gaseous IrCp(C2Me2)(CO)⁺, doublet, cation of: (2-butyne)(carbonyl)(cyclopentadienyl)iridium
functional: ωB97X-D3(BJ)
Hirshfeld spin population on the 2-butyne ligand: 0.2
spin population (Hirshfeld) of coordinated CO: 0.07